At the HISS level, LiMgCuSn (space group F-43m) shows a DOS near E_F (about ±0.2 eV) of 0.131 states/eV per atom, a shear modulus (VRH average) of 35.09 GPa, a polycrystalline Young's modulus (Hill) of 88.27 GPa, an elastic stiffness c11 of 80.46 GPa, an elastic stiffness c12 of 50.87 GPa and an elastic stiffness c44 of 61.76 GPa.
At the r²SCAN+SOC level, eta-AuSn4 (space group Ccce) (under uniaxial strain of +0.8% in the [100] direction) shows a DOS near E_F (about ±0.2 eV) of 0.414 states/eV per atom, a strain energy of 0.382 meV atom⁻¹ and a uniaxial normal stress (compression negative) of 0.437 GPa.